Simulation summary

[rSCAN] CdGe2S5Si (Cm, #8): calculated energy gap = 0.32 eV
[PBEsol] Ca2MgPdCu (Imm2): calculated energy gap = 0.00 eV
[GW (G0W0@PBE)] Sb2Se2Te (R3m, #160), under biaxial strain of +2% in the (0001) plane (remark: doubtful: the step to a band edge, which was taken from another method's bands, may not hold here): calculated energy gap = 0.15 eV
[PBEsol] PbPd2Sc2 (P4/mbm, #127): calculated energy gap = 0.00 eV
[HSE06@PBE] AlGa5P6 (Cm, #8), uniaxial [010] strain of -3%, laterally clamped: calculated energy gap = 2.05 eV
[rSCAN] GeO6Si2 (C2, #5), uniaxial [100] strain of +2.4%, laterally clamped: calculated energy gap = 5.29 eV
[HSEsol] GaInO3 (Cm, #8), +1% uniaxial deformation along [010]: calculated energy gap = 2.70 eV [measured: unstrained GaInO3 (β-Ga2O3 type, C2/m): band gap = 3.3 eV (approximate)]
[LDA] ordered Sn0.5Ge1.5SiN4 (Pm, #6), under biaxial strain of -0.8% in the (001) plane: calculated energy gap = 2.41 eV
[r2SCAN] ordered Sc0.75Al0.25N (P2_1/m, #11), (001) plane strained biaxially by -3.6%, remaining dimensions unchanged: calculated energy gap = 0.37 eV
[revPBE+D3(BJ)] GaP (R-3m): calculated energy gap = 0.85 eV [measured: GaP (sphalerite, F-43m): band gap = 2.35 eV (298 K)]
[PBE0] SiGe (P3m1), +1.2% uniaxial strain along [11-20]: calculated energy gap = 1.54 eV [measured: Si0.5Ge0.5 (alloy, amorphous): optical gap = 1.43 eV (film, hydrogenated a-Si,Ge:H, about 50 at.% Ge, magnetron sputtered, Tauc plot)]
[optB88-vdW] NbWS2Te2 (P3m1), +2.4% uniaxial strain along [1-100]: calculated energy gap = 0.00 eV
[revPBE] O2SeSrW (P4/mmm, #123): calculated energy gap = 0.00 eV
[HSE06@PBE] ordered Hf0.25Zr0.75O2 (C2/m, #12): calculated energy gap = 5.42 eV
[GW (G0W0@PBE)] ordered In0.5Sc0.5N (P3m1, #156): calculated energy gap = 2.31 eV
[HSEsol] MoO5W (Amm2, #38): calculated energy gap = 0.00 eV